First-principles data

Crystal, Symmetry, Method, 365 nm k value of the film, Thin-film refractive index (n) at λ = 365 nm
tetragonal Al4CuGaW2, "P4_2/mcm, no. 132", "r2SCAN, with independent particles", 2.79, 4.13